Computed values

Compound & Case & Method & Remark & ε(0/-1) − E_VBM of bixbyite In2O3 [eV] & Transition level below conduction band of bixbyite In2O3 (0/-1) [eV] & (0/-1) charge transition level above the a-Al2O3 VBM [eV] & Separation between the amorphous Al2O3 conduction-band edge and the 0/-1 trap level, E_C − E_t [eV] \\
\hline
interstitial H atom close to the interface of a-Al2O3 with bixbyite-type In2O3(001) & 7.3 Å into the bixbyite In2O3 from interface 1, bonded to 1 O at charge +1, bonded to 2 In at charge -1 & HSE & one site in one model; a metastable level; this method missed its lab check & 2.26 & 0.34 & 2.36 & 3.08 \\